Computed values

CH₂NCCH* + O* → CHCNCH* + OH* on Ru(101̄1) by harmonic transition-state theory on optB88-vdW//rev-vdW-DF2 (remark: the same calculation in rev-vdW-DF2 missed its lab check on barriers) -> log10 of the forward rate constant in s⁻¹ (200 °C, per site at unit coverages) -5.6, log10 of the forward rate constant in s⁻¹ (300 °C, per site at unit coverages) -2.2, log10 of the forward rate constant in s⁻¹ (400 °C, per site at unit coverages) 0.2, log10 of the backward rate constant in s⁻¹ (300 °C, per site at unit coverages) 3.1
the reaction Pt(CH3)2* → Pt(CH2)(CH3)* + H* on Si-terminated PtSi(011) (axes b < a < c) by harmonic transition-state theory on rev-vdW-DF2 (remark: this method missed its lab check on barriers; a pose with a barely broken bond is lower) -> log10 of the forward rate constant in s⁻¹ (200 °C) -2.7, log10 of the forward rate constant in s⁻¹ (300 °C) -0.1, log10 of the forward rate constant in s⁻¹ (400 °C) 1.7
reaction SiH4* → SiH3* + H* on Ni/Si-terminated NiSi(111) precovered with 1.9 (Cp) per nm², cell cross-section 1.54 nm^2 by harmonic transition-state theory on optB88-vdW//rev-vdW-DF2 (remark: the same calculation in rev-vdW-DF2 missed its lab check on clean surfaces' barriers; the surface itself rearranges) -> log10 of the forward rate constant in s⁻¹ (200 °C) 9.0, log10 of the forward rate constant in s⁻¹ (300 °C) 9.2, log10 of the forward rate constant in s⁻¹ (400 °C) 9.3, log10 of the backward rate constant in s⁻¹ (300 °C, per site at unit coverages) -0.4, log10 of the reaction probability per collision from the gas (300 °C, if the layer doesn't block it) -1.3
splitting of chemisorbed CH₃C(CH₃)NCCH₃ into adsorbed CH₃C(CH₂)NCCH₃ and a hydrogen adatom on Si-terminated CoSi₂(111) by harmonic transition-state theory on rev-vdW-DF2 (remark: this method missed its lab check on barriers) -> log10 of the forward rate constant in s⁻¹ (200 °C) 5.2, log10 of the forward rate constant in s⁻¹ (300 °C) 6.5, log10 of the forward rate constant in s⁻¹ (400 °C) 7.4, log10 of the backward rate constant in s⁻¹ (300 °C, per site at unit coverages) 6.3
Pt(CH₂)* → Pt* + CH₂* on the Pt(111) surface by harmonic transition-state theory on optB88-vdW//rev-vdW-DF2 (remark: the same calculation in rev-vdW-DF2 missed its lab check on barriers) -> log10 of the forward rate constant in s⁻¹ (200 °C) 4.8, log10 of the forward rate constant in s⁻¹ (300 °C) 6.2, log10 of the forward rate constant in s⁻¹ (400 °C) 7.2, log10 of the backward rate constant in s⁻¹ (300 °C, per site at unit coverages) 9.0
the reaction CH3CH* → CH3* + CH* on Al/Co-terminated CoAl(110) by harmonic transition-state theory on optB88-vdW//rev-vdW-DF2 (remark: the same calculation in rev-vdW-DF2 missed its lab check on barriers) -> log10 of the forward rate constant in s⁻¹ (200 °C) 0.2, log10 of the forward rate constant in s⁻¹ (300 °C) 2.4, log10 of the forward rate constant in s⁻¹ (400 °C) 3.9, log10 of the backward rate constant in s⁻¹ (300 °C, per site at unit coverages) 0.9
CH₃C(C)NH₂(ads) → CH₃C(C)NH(ads) + H(ads) on the Rh(111) surface by harmonic transition-state theory on rev-vdW-DF2 (remark: this method missed its lab check on barriers) -> log10 of the forward rate constant in s⁻¹ (200 °C) 4.9, log10 of the forward rate constant in s⁻¹ (300 °C) 6.4, log10 of the forward rate constant in s⁻¹ (400 °C) 7.6, log10 of the backward rate constant in s⁻¹ (300 °C, per site at unit coverages) 6.1
dissociation of adsorbed C₂H₂ into adsorbed CHC and an adsorbed H atom on Ni-terminated δ-Ni₂Si(100) (axes b < a < c) by harmonic transition-state theory on r2SCAN+rVV10//rev-vdW-DF2 (remark: the same calculation in rev-vdW-DF2 missed its lab check on barriers) -> log10 of the forward rate constant in s⁻¹ (200 °C) 3.2, log10 of the forward rate constant in s⁻¹ (300 °C) 5.1, log10 of the forward rate constant in s⁻¹ (400 °C) 6.4, log10 of the backward rate constant in s⁻¹ (300 °C, per site at unit coverages) 7.8, log10 of the reaction probability per collision from the gas (300 °C) 0.0
reaction Mo(CH2CHCH2)Cp(CO)2* → Mo(cyclo[CCHCHCHCH])(CH2CHCH2)(CO)2* + H* on Mo(110) precovered with 2.9 CH2CHCH2 per nm², cell cross-section 1.75 nm^2 by harmonic transition-state theory on optB88-vdW//rev-vdW-DF2 (remark: the same calculation in rev-vdW-DF2 missed its lab check on clean surfaces' barriers; the layer rearranges into a higher form than its reference, and a lower one may exist; an adsorbed state may be short-lived; the search may have missed a lower arrangement of the layer; may be too fast, as any rise to the separated fragments isn't counted) -> log10 of the forward rate constant in s⁻¹ (200 °C) 1.9, log10 of the forward rate constant in s⁻¹ (300 °C) 3.6, log10 of the forward rate constant in s⁻¹ (400 °C) 4.9
reaction Mo(N(CH3)2)3(NH)* → Mo(N(CH3)2)3* + NH* on Mo/N-terminated β-Mo2N(001) by harmonic transition-state theory on RPBE//rev-vdW-DF2 -> log10 of the forward rate constant in s⁻¹ (200 °C) 3.2, log10 of the forward rate constant in s⁻¹ (300 °C) 5.0, log10 of the forward rate constant in s⁻¹ (400 °C) 6.2, log10 of the backward rate constant in s⁻¹ (300 °C, per site at unit coverages) 1.9
the reaction Cu(CH3)* → Cu* + CH3* on Cu(111) by harmonic transition-state theory on rev-vdW-DF2 (remark: this method missed its lab check on barriers) -> log10 of the forward rate constant in s⁻¹ (200 °C) 6.7, log10 of the forward rate constant in s⁻¹ (300 °C) 7.7, log10 of the forward rate constant in s⁻¹ (400 °C) 8.3, log10 of the backward rate constant in s⁻¹ (300 °C, per site at unit coverages) 10.4
reaction of adsorbed NH₃ with adsorbed Cl to form adsorbed NH₂ and adsorbed HCl on the Al-terminated (110) facet of Al₃Ti by harmonic transition-state theory on rev-vdW-DF2 (remark: this method missed its lab check on barriers; a lower minimum lies just before the saddle) -> log10 of the forward rate constant in s⁻¹ (200 °C, per site at unit coverages) -1.2, log10 of the forward rate constant in s⁻¹ (300 °C, per site at unit coverages) 1.0, log10 of the forward rate constant in s⁻¹ (400 °C, per site at unit coverages) 2.7
the reaction SiFI3* → SiI3* + F* on Si-terminated Mo3Si(110) by harmonic transition-state theory on optB88-vdW//rev-vdW-DF2 (remark: the same calculation in rev-vdW-DF2 missed its lab check on barriers) -> log10 of the forward rate constant in s⁻¹ (200 °C) -2.9, log10 of the forward rate constant in s⁻¹ (300 °C) -0.1, log10 of the forward rate constant in s⁻¹ (400 °C) 1.9, log10 of the backward rate constant in s⁻¹ (300 °C, per site at unit coverages) -0.9, log10 of the reaction probability per collision from the gas (300 °C) 0.0
the reaction Ir(cyclo[C(CH2)CHCHCHCH])(cod)* → Ir(cod)* + cyclo[C(CH2)CHCHCHCH]* on Ir(211), cod: 1,5-cyclooctadiene by harmonic transition-state theory on rev-vdW-DF2 (remark: this method missed its lab check on barriers) -> log10 of the forward rate constant in s⁻¹ (200 °C) 9.6, log10 of the forward rate constant in s⁻¹ (300 °C) 10.2, log10 of the forward rate constant in s⁻¹ (400 °C) 10.7, log10 of the backward rate constant in s⁻¹ (300 °C, per site at unit coverages) -0.3
splitting of chemisorbed Ta(CH₃)₃Cl₂ into adsorbed Ta(CH₂)(CH₃)₂Cl₂ and a hydrogen adatom on Si-terminated TaSi₂(101̄2) by harmonic transition-state theory on optB88-vdW//rev-vdW-DF2 (remark: the same calculation in rev-vdW-DF2 missed its lab check on barriers; the barrier may be too low, as DFT didn't follow the whole path) -> log10 of the forward rate constant in s⁻¹ (200 °C) 8.8, log10 of the forward rate constant in s⁻¹ (300 °C) 9.5, log10 of the forward rate constant in s⁻¹ (400 °C) 10.1, log10 of the backward rate constant in s⁻¹ (300 °C, per site at unit coverages) 3.5, log10 of the reaction probability per collision from the gas (300 °C) -3.2
WOF₄* + H* -> WOF₃* + HF* step on the Si-terminated tetragonal WSi₂(112) slab by harmonic transition-state theory on optB88-vdW//rev-vdW-DF2 (remark: the same calculation in rev-vdW-DF2 missed its lab check on barriers) -> log10 of the forward rate constant in s⁻¹ (200 °C, per site at unit coverages) -3.9, log10 of the forward rate constant in s⁻¹ (300 °C, per site at unit coverages) -0.9, log10 of the forward rate constant in s⁻¹ (400 °C, per site at unit coverages) 1.1, log10 of the backward rate constant in s⁻¹ (300 °C, per site at unit coverages) -2.7